Compound & Symmetry & Case & Method & Result \\
\hline
monoclinic RuNiGeSi & P21 & -0.5% uniaxial strain along [010] & PET-OMat-S (machine-learned potential) & energy difference ΔE with respect to the unstrained lattice 0.159 meV/atom; applied uniaxial stress (σ > 0 for tension) -0.808 GPa \\
rhombohedral HgZnSSe & R3m & +1.5% biaxial strain in the (0001) plane & LDA & energy difference ΔE with respect to the unstrained lattice 3.666 meV/atom; average in-plane normal stress (+ tensile, − compressive) 1.674 GPa \\
α-Ta5Si3 & I4/mcm & +1% biaxial strain in the (110) plane, other dimensions held & PET-MAD-S 1.6 (machine-learned potential) & energy difference ΔE with respect to the unstrained lattice 4.228 meV/atom; average in-plane normal stress (+ tensile, − compressive) 4.264 GPa \\
tetragonal BaSrTi2O6 & P4/mmm & +4.5% shear strain between [110] and [001] & r²SCAN & energy difference ΔE with respect to the unstrained lattice 8.963 meV/atom; τ 5.318 GPa \\